At the r2SCAN+U level, triclinic Bi2MnTiO6 (space group P1) shows a formation energy per atom of -2.1 eV atom⁻¹.
According to r2SCAN+rVV10, tetragonal NaBiSe2 (space group P4_12_12) has a formation energy per atom of -0.8 eV atom⁻¹.
At the r2SCAN level, InHf6N4 (space group R-3m) (no spin) shows a formation energy per atom of -1.5 eV atom⁻¹.
According to r2SCAN+rVV10, monoclinic SbOSe (space group C2/m) has a formation energy per atom of -0.7 eV atom⁻¹.
At the r2SCAN+U level, triclinic Mn3TiO8 (space group P-1) shows a formation energy per atom of -2.2 eV atom⁻¹.
At the HSE06+D3 level, tetragonal BaSnP2 (space group I-42d) shows a formation energy per atom of -0.7 eV atom⁻¹.
According to r2SCAN, Ni3Rh8 (space group C2/m) has a formation energy per atom of 0.0 eV atom⁻¹.
According to HSE06, monoclinic InGa3O6 (space group Cm) has a formation energy per atom of -1.9 eV atom⁻¹.
According to r2SCAN, orthorhombic Bi2GeS4 (space group Pnma) has a formation energy per atom of -0.3 eV atom⁻¹.
At the r2SCAN level, Zr2Si2AsSe (space group P4mm) shows a formation energy per atom of -1.0 eV atom⁻¹.
According to r2SCAN+rVV10, TlAgCd2Te4 (space group Pmn21) has a formation energy per atom of -0.3 eV atom⁻¹.
When V2O5 (Pmmn) is measured, the formation enthalpy is -1600 kJ/mol (298 K). According to HSE06, V2O5 (space group Pmmn) has a formation energy per atom of -2.4 eV atom⁻¹.